crystal  symmetry  case  theory  remark  result
Ba₂GaNbN₄  Cmc2₁  -  HSE06  -  magnetic moment per atom 0.00 Bohr magnetons per atom
AgAsS2  Cc  -  r²SCAN+rVV10  -  magnetic moment per atom 0.00 Bohr magnetons per atom
CaY₄BiSe₄  I4/m  -  r²SCAN+rVV10  -  formation enthalpy -1.87 eV per atom
Cu₃NiO₄  C2/m  -  r²SCAN+U  -  mean atomic volume 10.6 Å3/atom
CsBiO₂  C2/c  -  r²SCAN+rVV10  -  crystal density 6.63 g/cm3; energy above the convex hull of competing phases -12 meV per atom; cohesive energy (E_coh) 3.76 eV per atom
Na₂MgMnF₆  R3  -  r²SCAN+U, with HSE06's ε∞  -  static dielectric constant ε0 6.2
KBa6Ag3Te14  P63/mcm  (11-22) surface  r²SCAN+rVV10  -  surface energy σ 0.53 J/m²
perovskite strontium hafnium sulfide  -  wavelength: 248  HSE06 with independent particles  -  α_HSE06(248 nm) 85.52 per μm; HSE06 high-frequency dielectric constant in the independent-particle approximation 6.68
GeSb₂O₅  Cmc2₁  -  r²SCANh  -  computed Eg^dir 3.61 eV; crystal density 5.72 g/cm3
Os2AgB3  P-3m1  -  r²SCAN+rVV10  -  crystal density 13.37 g/cm3; energy above the convex hull of competing phases 107 meV per atom; cohesive energy (E_coh) 6.66 eV per atom; DOS(EF) 0.26 per eV per atom
Ho13Cr5Sb6O42  C2/m  temperature: 300  Boltzmann equation in r²SCAN+U  -  mean relative phonon linewidth at 300 K (r2SCAN+U) 3.9 %; off-diagonal share of the phonon thermal conductivity at 300 K in an r2SCAN+U BTE calculation 32.24 %
HfSe  P6̄m2  -  r²SCAN's bands fitted to HSE06's (with spin-orbit coupling)  -  HSE06+SOC band gap of the bands used (negative for band overlap) -0.18 eV
PbSn2GeTe4  Cm  -  perturbation theory (r²SCAN)  -  AMSET input high-frequency relative permittivity 34.1
Sn₄O₇F(0 1 1) slab  Imm2  -  r2SCAN  -  surface energy σ 0.68 J/m²
HfTa₈MoGa₂(0 0 1) slab  Cccm  -  r2SCAN  -  vacuum work function 3.94 eV
Sc₆In₂O  Fm3̄m  -  r2SCAN  -  incompressibility 82 GPa
ZrSi (zirconium monosilicide)  I4₁/amd  (1 1 0) surface plane  r2SCAN  -  surface energy σ 1.63 J/m²
Be2GeS4  I-4  temperature: 300  r²SCAN+rVV10  -  r2SCAN BTE lattice thermal conductivity along c at 300 K 23.41 W/(m K)
Al₂₀Si₄P₁₅  Pmma  -  r²SCAN, from the optical spectrum  -  conduction-electron plasma energy 2.42 eV
NaZnBr₃  R3̄  -  r2SCAN  -  formation enthalpy -1.27 eV per atom
V₅ReN₃  Cm  -  r2SCAN  -  mean atomic volume 10.6 Å3/atom
Hf2Nb2C3  C2/m  -  the Boltzmann equation for a metal (r²SCAN, scaled by Ziman's formula, with PBEsol's spin-orbit correction)  -  phonon contribution to the resistivity at 77 K from Ziman's formula with the r2SCAN functional and any spin-orbit coupling (SOC) correction 2.21 micro-ohm cm
Mn2TiO6  P-31m  temperature: 300  Boltzmann equation in r²SCAN+U  without scattering by spins  average lattice thermal conductivity at 300 K from the Boltzmann transport equation with r2SCAN+U 16.09 W/(m K); minimum over directions of the lattice thermal conductivity κl at 300 K from Boltzmann transport using r2SCAN with a Hubbard U correction 14.44 W/(m K); r2SCAN+U Boltzmann-transport phonon thermal conductivity anisotropy factor (highest/lowest direction) at T = 300 K 1.17
HfCoSn  P6̄2m  -  r²SCAN+DMFT at 600 K with a fixed double counting  -  resistivity change with the assumed scattering rate scaled by 0.1 84 %
Pm₂Si₂O₇  P2₁/c  -  HSE06  4f levels left out  computed energy gap 6.95 eV
Rh₃Ga₃Ge₄  Im3̄m  -  r2SCAN  -  Ep,mid/Ep,max of the three principal plasma energies 1; solar absorptance of a flat surface 45 %; visible light transmission (VLT) at 10 nm film thickness 31 %; plasmonic FOM (−Re ε/Im ε) at 633 nm 0.00; R at 633 nm 46 %; reflectance difference between polarizations at 633 nm 0 points
Au₂Zn₃  Cmcm  wavelength: 633, thickness: 10  r²SCAN+rVV10  -  lowest principal plasma energy 6.60 eV; Ep,mid/Ep,max of the three principal plasma energies 0.89; R at 633 nm 74 %; plasmonic FOM (−Re ε/Im ε) at 633 nm 0.96; lightness in CIE L*a*b* colour space 86; CIE a* 4
NaGeB6  Imma  -  HSE06  -  computed Eg^dir 3.09 eV
fergusonite neodymium niobate  -  -  r2SCAN  -  incompressibility 125 GPa
Ba₈Hf₇TiO₂₄  Pm3̄m  -  r2SCAN  -  incompressibility 172 GPa
Ag₂CdGeTe₄  I4̄  -  HSE06+D3  -  magnetic moment per atom 0.00 Bohr magnetons per atom
MnAlAsSe  Pmm2  -  r2SCAN  -  formation enthalpy -0.77 eV per atom